Calculated properties

Compound & Symmetry & System & measured & Functional & Remark & Result \\
\hline
tetragonal V5B2Si & I4/mcm & - & - & RPBE & - & average DOS within approximately ±0.4 eV of the Fermi level 0.446 states/eV per atom \\
orthorhombic CoWP & Pnma & -1.2% biaxial strain in the (001) plane & - & PBE & - & average DOS within approximately ±0.4 eV of the Fermi level 0.648 states/eV per atom; E_strained − E_unstrained 5.287 meV atom⁻¹; half-trace of the in-plane stress tensor (compression negative) -5.742 GPa \\
cubic MnSe2 & Pa-3 & +3% biaxial strain in the (001) plane & unstrained MnSe2 (cubic, Pa-3): ordered moment = 5 μB (for Mn, 4.2 K) & PBE & not the ground state & average DOS within approximately ±0.4 eV of the Fermi level 0.697 states/eV per atom; electron spin polarization in an energy window around EF -72.43 %; largest atomic spin magnetic moment 1.215 μ_B \\
rhombohedral SrCaIr3O8 & R3m & - & - & PBE+rVV10L & doubtful: the average over energy may be far from the value at the Fermi level itself, and can even change the other way & average DOS within approximately ±0.4 eV of the Fermi level 0.474 states/eV per atom \\
trigonal In2Al4As4BiP & P3m1 & at 6 GPa & - & r2SCAN & - & average DOS within approximately ±0.4 eV of the Fermi level 0.116 states/eV per atom \\
orthorhombic FeCoB & Pbcm & +1.5% uniaxial strain along [001], other dimensions held & - & PBE & - & average DOS within approximately ±0.4 eV of the Fermi level 0.846 states/eV per atom; electron spin polarization in an energy window around EF -39.38 %; largest atomic spin magnetic moment 2.077 μ_B; E_strained − E_unstrained 2.026 meV atom⁻¹; uniaxial stress (+ tensile, − compressive) 5.107 GPa \\
trigonal ordered Sn1.5Ge0.5C & P3m1 & - & - & rev-vdW-DF2 & - & average DOS within approximately ±0.4 eV of the Fermi level 0.216 states/eV per atom \\
monoclinic Ta2Nb2V2C5N & Pm & -2% biaxial strain in the (001) plane & - & PBEsol & - & average DOS within approximately ±0.4 eV of the Fermi level 0.485 states/eV per atom; E_strained − E_unstrained 10.05 meV atom⁻¹; half-trace of the in-plane stress tensor (compression negative) -7.203 GPa \\